First-principles data

Calculations on the (100) surface of YNbAsO [P4/nmm] (5.9 Å film) with PBEsol+DMFT yield a largest paramagnetic-state d-shell local moment at long times of 0.395 Bohr magnetons, a max. instantaneous d moment of 1.772 Bohr magnetons and an effective mass enhancement of 1.211.
With DFT-r2SCAN, we obtain for a film, in (001) orientation, of Pd4Au3 (thickness ≈ 10 Å, indexed as {110} in the underlying cubic cell, Ag substituted for the outermost Pd) an electron work function of 4.1 eV.
Calculations on Ti4RhCo [P4/mmm] with PBEsol+DMFT yield a largest paramagnetic-state d-shell local moment at long times of 0.265 Bohr magnetons and a max. instantaneous d moment of 1.647 Bohr magnetons.
Calculations on HfTi3Ta4Si4 [Amm2] with DFT-r2SCAN yield a density of 9.498 g cm⁻³, an average nearest-neighbour interatomic distance of 2.641 Å, an a-axis lattice constant of 5.341 Å, a unit-cell edge length b of 5.340 Å, a length of lattice vector c of 14.20 Å and a mean separation ⟨d⟩ between titanium and its 5 closest neighbors of 2.703 Å.
Calculations on a VMn2Al5(100) slab [I4/mmm] (9.5 Å thin film) with DFT-PBEsol yield a density of states within about 0.2 eV of the Fermi energy of 0.460 states/eV per atom, a spin polarization near E_F of -20.10 % and a largest local magnetic moment (spin contribution) of 2.966 Bohr magnetons.
Calculations on Nb2W [I4/mmm] with DFT-PBEsol yield a calculated energy band gap of 0.0 eV.
Calculations on a neutral missing platinum atom (site 2 of 3) in ZrSnPt3Se10 [P3m1] (45-atom supercell, referenced to the pure elements) with r2SCAN+D3(BJ)-ATM yield a defect formation energy of 4.1 eV.
With DFT-PBEsol, we obtain for a MgSc6Cu5(010) slab [Cmmm] (6.9 Å thin film) (remark: doubtful) a density of states within about 0.2 eV of the Fermi energy of 1.042 states/eV per atom.
With DFT-HSE06, we obtain for Ti3Rh3Pt3CuPd2 [P-1] a calculated energy band gap of 0.0 eV.
Calculations on a trirutile-type nickel tantalate(001) slab (13.5 Å thin film) with DFT-HSE06 yield a conduction band minimum below the vacuum level of 4.3 eV.
Calculations on a Ga3AlPAs3(11-20) slab [P3m1] (5.9 Å thin film) with DFT-HSE06 yield an average nearest-neighbour interatomic distance of 2.398 Å, a geometric slab thickness excluding atomic radii of 4.444 Å and a smallest interatomic separation of 2.307 Å.
Calculations on a Ca4PdIn(001) slab [C2/c] (8.4 Å thin film) with rev-vdW-DF2 (remark: doubtful: it includes the strain energy of another functional's geometry) yield a γ_surf of 0.7 J m⁻².